First-principles data

crystal & symmetry & case & functional & remark & result & expt. \\
\hline
trigonal MgCd3S2Te2 & P3m1 & - & PBE & - & shear modulus (Hill average) 14.90 GPa; Young's modulus (Hill average) 39.96 GPa; elastic constant C11 62.17 GPa; elastic constant C12 32.63 GPa; elastic constant C13 29.09 GPa & - \\
cubic NiSe & Fm-3m & - & PET-OMAD-S (machine-learned potential) & - & shear modulus (Hill average) 35.27 GPa; Young's modulus (Hill average) 96.98 GPa; elastic constant C11 258.5 GPa; elastic constant C12 64.31 GPa; elastic constant C44 15.02 GPa; Poisson's ratio (Hill average) 0.375 & - \\
face-centered cubic Cu & - & - & GFN1-xTB (tight binding) & - & shear modulus (Hill average) 18.67 GPa; Young's modulus (Hill average) 51.54 GPa; energy relative to the I4/mmm structure -20.10 meV/atom; Poisson's ratio (Hill average) 0.381; longitudinal speed of sound in a polycrystal 3.583 km/s; transverse speed of sound in a polycrystal 1.572 km/s & shear modulus 44.1 GPa (polycrystal, 298 K, annealed), Young's modulus 123 GPa (approximate value), Poisson's ratio 0.34 (fcc, 298 K), longitudinal speed of sound 5.01 km/s (298 K), transverse speed of sound 2300 m/s, or 2.3 km/s (fcc) \\
rhombohedral BiNiO3 & R3c & - & PET-OMAD-S (machine-learned potential) & - & shear modulus (Hill average) 48.58 GPa; Young's modulus (Hill average) 130.7 GPa; elastic constant C11 238.7 GPa; elastic constant C12 147.7 GPa; elastic constant C13 90.38 GPa; elastic constant C33 170.6 GPa & - \\
tetragonal Ge4SSe3 & P4/mmm & - & PBEsol & - & shear modulus (Hill average) 50.49 GPa; Young's modulus (Hill average) 121.4 GPa; elastic constant C11 132.6 GPa; elastic constant C12 64.73 GPa; elastic constant C13 6.57 GPa; elastic constant C33 191.0 GPa & - \\
cubic ZrNi3 & Pm-3m & - & r2SCAN+rVV10 & - & shear modulus (Hill average) 68.02 GPa; Young's modulus (Hill average) 182.2 GPa; elastic constant C11 274.0 GPa; elastic constant C12 146.9 GPa; elastic constant C44 71.19 GPa; Poisson's ratio (Hill average) 0.340 & - \\
rhombohedral Ti2CSi & R-3m & - & PET-MAD-S 1.6 (machine-learned potential) & - & shear modulus (Hill average) 104.6 GPa; Young's modulus (Hill average) 253.2 GPa; elastic constant C11 271.8 GPa; elastic constant C12 74.81 GPa; elastic constant C13 77.23 GPa; elastic constant C33 308.3 GPa & - \\
cubic LiPdSn2 & Fm-3m & - & MACE-MPA-0 (machine-learned potential) & - & shear modulus (Hill average) 12.84 GPa; Young's modulus (Hill average) 36.20 GPa; elastic constant C11 83.66 GPa; elastic constant C12 58.45 GPa; elastic constant C44 13.00 GPa; Poisson's ratio (Hill average) 0.410 & - \\
Pt3Pd5 & Cmm2 & - & MACE-MPA-0 (machine-learned potential) & - & shear modulus (Hill average) 56.36 GPa; Young's modulus (Hill average) 153.7 GPa & - \\
zinc-blende InAs & F-43m & - & PBEsol & - & shear modulus (Hill average) 26.61 GPa; Young's modulus (Hill average) 68.86 GPa; energy relative to the wurtzite structure -8.76 meV/atom & shear modulus 31.4 GPa (zincblende, isotropic polycrystal average), Young's modulus 74 GPa \\
monoclinic Ga6N5P & Cm & - & GFN1-xTB (tight binding) & - & shear modulus (Hill average) 44.91 GPa; Young's modulus (Hill average) 114.8 GPa; Poisson's ratio (Hill average) 0.278; Vickers hardness (empirical estimate) 6.781 GPa; longitudinal speed of sound in a polycrystal 5.438 km/s; transverse speed of sound in a polycrystal 3.015 km/s & - \\
orthorhombic NbMoGe2Si2 & F222 & - & PET-OMat-S (machine-learned potential) & - & shear modulus (Hill average) 105.5 GPa; Young's modulus (Hill average) 261.9 GPa; Poisson's ratio (Hill average) 0.241; longitudinal speed of sound in a polycrystal 6.577 km/s; transverse speed of sound in a polycrystal 3.840 km/s; elastic Debye temperature 513.0 K & - \\
B2 MgY & Pm-3m & started as Pmma & MEAM (force field) & - & shear modulus (Hill average) 22.26 GPa; Young's modulus (Hill average) 57.32 GPa; elastic constant C11 64.82 GPa; elastic constant C12 35.03 GPa; elastic constant C44 29.14 GPa; energy relative to the CsCl type structure 0.00 meV/atom & shear modulus 26.8 GPa (Voigt average from measured stiffnesses), C11 53.3 GPa, C12 36.4 GPa, C44 39 GPa \\
orthorhombic MnFePt2Ni4 & Pmm2 & - & PET-OMat-S (machine-learned potential) & - & shear modulus (Hill average) 91.32 GPa; Young's modulus (Hill average) 234.3 GPa; Poisson's ratio (Hill average) 0.283; longitudinal speed of sound in a polycrystal 4.977 km/s; transverse speed of sound in a polycrystal 2.738 km/s; elastic Debye temperature 391.1 K & - \\
MgAl3 & Cmmm & - & PET-OMat-S (machine-learned potential) & - & shear modulus (Hill average) 27.42 GPa; Young's modulus (Hill average) 71.05 GPa; Poisson's ratio (Hill average) 0.295; longitudinal speed of sound in a polycrystal 6.203 km/s; transverse speed of sound in a polycrystal 3.342 km/s; elastic Debye temperature 425.4 K & - \\
Na2CoCrO4 & P-3m1 & - & SevenNet-0 (machine-learned potential) & - & shear modulus (Hill average) 37.83 GPa; Young's modulus (Hill average) 98.62 GPa; elastic constant C11 151.9 GPa; elastic constant C12 66.68 GPa; elastic constant C13 36.59 GPa; elastic constant C33 169.1 GPa & - \\
rock-salt InN & Fm-3m & - & PW91 & - & shear modulus (Hill average) 93.36 GPa; Young's modulus (Hill average) 234.6 GPa; elastic constant C11 251.0 GPa; elastic constant C12 115.6 GPa; elastic constant C44 115.8 GPa; Poisson's ratio (Hill average) 0.257 & - \\
trigonal Ag3Bi2SbS6 & P-3m1 & - & SevenNet-l3i5 (machine-learned potential) & - & shear modulus (Hill average) 14.71 GPa; Young's modulus (Hill average) 40.87 GPa; elastic constant C11 93.80 GPa; elastic constant C12 54.73 GPa; elastic constant C13 49.76 GPa; elastic constant C33 67.80 GPa & - \\
In3Ga3As5Sb & Pm & - & PBE & doubtful & shear modulus (Hill average) 25.86 GPa; Young's modulus (Hill average) 66.30 GPa; Poisson's ratio (Hill average) 0.282; Vickers hardness (empirical estimate) 3.905 GPa; longitudinal speed of sound in a polycrystal 4.028 km/s; transverse speed of sound in a polycrystal 2.220 km/s & - \\
cubic Sn2Cu & Fm-3m & - & PBEsol & - & shear modulus (Hill average) 12.55 GPa; Young's modulus (Hill average) 35.62 GPa; elastic constant C11 115.4 GPa; elastic constant C12 52.24 GPa; elastic constant C44 5.99 GPa; Poisson's ratio (Hill average) 0.419 & - \\
monoclinic ZrO2 & C2/m & - & PBE & - & shear modulus (Hill average) 46.63 GPa; Young's modulus (Hill average) 127.4 GPa & ZrO2 (monoclinic, P21/c): shear modulus 96 GPa (polycrystal, 298 K); ZrO2 (phase not stated): Young's modulus 200 GPa \\
L10 PtZn & - & - & PET-OMat-S (machine-learned potential) & - & shear modulus (Hill average) 63.39 GPa; Young's modulus (Hill average) 169.3 GPa; elastic constant C11 279.4 GPa; elastic constant C12 100.4 GPa; elastic constant C13 145.2 GPa; elastic constant C33 205.7 GPa & - \\
orthorhombic PdAuSn8 & C222 & - & SevenNet-0 (machine-learned potential) & - & shear modulus (Hill average) 7.83 GPa; Young's modulus (Hill average) 22.30 GPa & - \\
InPbI3 & Cmcm & - & PET-MAD-S 1.6 (machine-learned potential) & - & shear modulus (Hill average) 5.14 GPa; Young's modulus (Hill average) 14.06 GPa; Poisson's ratio (Hill average) 0.367; longitudinal speed of sound in a polycrystal 2.088 km/s; transverse speed of sound in a polycrystal 0.958 km/s; elastic Debye temperature 92.73 K & - \\
tetragonal CaZrO3 & P4mm & - & SevenNet-l3i5 (machine-learned potential) & - & shear modulus (Hill average) 17.60 GPa; Young's modulus (Hill average) 49.62 GPa; elastic constant C11 216.3 GPa; elastic constant C12 54.43 GPa; elastic constant C13 82.73 GPa; elastic constant C33 77.72 GPa & CaZrO3 (Pnma): Young's modulus 180 GPa (ceramic) \\
cubic AlF3 & Pm-3m & - & PBE & - & shear modulus (Hill average) 75.84 GPa; Young's modulus (Hill average) 189.1 GPa; elastic constant C11 294.8 GPa; elastic constant C12 38.97 GPa; elastic constant C44 52.70 GPa & - \\
wurtzite AlAs & - & - & PET-MAD-S 1.6 (machine-learned potential) & - & shear modulus (Hill average) 39.75 GPa; Young's modulus (Hill average) 100.1 GPa; elastic constant C11 128.8 GPa; elastic constant C12 46.61 GPa; elastic constant C13 31.11 GPa; elastic constant C33 147.6 GPa & AlAs (F-43m): shear modulus 44 GPa, Young's modulus 116 GPa \\
rhombohedral MgCu4S5 & R3m & - & MACE-MPA-0 (machine-learned potential) & - & shear modulus (Hill average) 17.18 GPa; Young's modulus (Hill average) 47.47 GPa; elastic constant C11 96.06 GPa; elastic constant C12 59.30 GPa; elastic constant C13 46.27 GPa; elastic constant C33 104.1 GPa & - \\
SrCaPCl & P4/mmm & - & PBEsol & - & shear modulus (Hill average) 30.24 GPa; Young's modulus (Hill average) 73.73 GPa; elastic constant C11 71.27 GPa; elastic constant C12 30.28 GPa; elastic constant C13 11.65 GPa; elastic constant C33 155.6 GPa & - \\
Cd2SnS3 & P-3m1 & - & PET-OMat-S (machine-learned potential) & - & shear modulus (Hill average) 26.34 GPa; Young's modulus (Hill average) 69.32 GPa; elastic constant C11 97.73 GPa; elastic constant C12 44.41 GPa; elastic constant C13 46.64 GPa; elastic constant C33 93.49 GPa & - \\
tetragonal SrTi2SnO6 & P4/mmm & - & MACE-MPA-0 (machine-learned potential) & - & shear modulus (Hill average) 91.85 GPa; Young's modulus (Hill average) 235.4 GPa; elastic constant C11 303.9 GPa; elastic constant C12 113.7 GPa; elastic constant C13 115.4 GPa; elastic constant C33 317.9 GPa & - \\
SnSi3 & P3m1 & - & PBE & - & shear modulus (Hill average) 44.04 GPa; Young's modulus (Hill average) 108.6 GPa; elastic constant C11 129.3 GPa; elastic constant C12 40.63 GPa; elastic constant C13 27.70 GPa; elastic constant C33 162.0 GPa & - \\